Calculated properties

According to MACE-MPA-0 (machine-learned potential), cadmium mercury telluride (Cd₆HgTe₇) [R3m] has a heat of formation of -0.45 eV/atom.
According to r²SCAN+SOC, Zr₂Ag₂In₃Sn intermetallic [Fmmm] (remark: doubtful: it includes the strain energy of another functional's geometry) has a heat of formation of -0.31 eV/atom.
According to PET-MAD-S 1.6+D3(BJ) (machine-learned potential), Ba₃Sc₂Bi₄ intermetallic [C2/m] has a heat of formation of -1.02 eV/atom.
At the PBEsol level, Ag₂CdSiSe₄ [I-42m] shows a heat of formation of -0.31 eV/atom.